r2SCANh gives Sr23CuW7ReO48 [#1] a formation energy of -2.9 eV/atom.